Formula & Symmetry & Theory & Remark & Mixing enthalpy with respect to P3m1 AlB$_{2}$NSb$_{2}$ and P3m1 InB$_{2}$NSb$_{2}$ [meV/atom] \\
\hline
AlInB$_{4}$N$_{2}$Sb$_{4}$ & Cm, monoclinic & HISS & doubtful: it includes the strain energy of another functional's geometry & -11.98 \\